DFT results

According to TM, a V(N)[0] center (next to 1 Hf, 2 Ti and 3 Zr) in ordered Hf0.25Zr0.5Ti0.25N (I-4m2) (32-atom host supercell, chemical potentials taken from the elemental phases) (remark: doubtful: it includes the strain energy of another functional's geometry) has a defect formation energy of 3.09 eV.

At the AM05 level, a neutral Se vacancy (site 2 of 3) in Mg2Cd4Se3Te3 (Cm) (36-atom cell, from the pure elements) (remark: doubtful: it includes the strain energy of another functional's geometry) shows a defect formation energy of 3.25 eV.

At the PET-OMAD-S (machine-learned potential) level, a neutral Ti vacancy (site 1 of 2) in Ti3Al (I4/mmm) (36-atom cell, Ti-rich) shows a defect formation energy of 2.39 eV.

According to PET-MAD-S 1.6 (machine-learned potential), a V(Si)[0] center in GaPt2Si (P21/m) (32-atom host supercell, chemical potentials taken from the elemental phases) has a defect formation energy of 2.00 eV.

At the TM level, a neutral Cu-on-Ni antisite (site 1 of 2) in Ni2CuAl3 (P21/m) (24-atom cell, from the pure elements) (remark: doubtful: it includes the strain energy of another functional's geometry) shows a defect formation energy of 0.94 eV.

At the rVV10 level, a neutral Se interstitial in W2TiMoSe8 (Pmm2) (24-atom cell, from the pure elements) (remark: doubtful: the cells may differ in a second way, such as a distortion that only some of them made, so their differences needn't come from the stated change) shows a defect formation energy of 2.75 eV.

At the DFT (LDA) level, a neutral Cu-on-Co antisite in Y5Co2Cu (Fmmm) (32-atom cell, from the pure elements) (remark: doubtful: it includes the strain energy of another functional's geometry) shows a defect formation energy of 0.04 eV.

According to DFT-r2SCAN, a C(Ge)[0] center (site 2 of 3) in Ge3Si6C (Imm2) (50-atom host supercell, chemical potentials taken from the elemental phases) has a defect formation energy of 0.56 eV.

According to DFT-PBEsol, a V(Hf)[0] center (site 1 of 2) in NbHf2TiO8 (Cmm2) (24-atom host supercell, chemical potentials taken from the elemental phases) has a defect formation energy of 9.87 eV.

According to DFT-PBEsol, a neutral In vacancy (site 3 of 5) in Mg3AgIn12 (P4/mmm) (32-atom cell, from the pure elements) has a defect formation energy of 0.54 eV.

According to DFT-HSE06, a neutral O interstitial in Fe3C (P6322) (24-atom cell, from the pure elements) (remark: doubtful: it includes the strain energy of another functional's geometry) has a defect formation energy of -1.00 eV.

At the r2SCAN+rVV10 level, a neutral Pt vacancy in Ca2PtPd3Al4 (P-4m2) (40-atom cell, from the pure elements) shows a defect formation energy of 2.18 eV.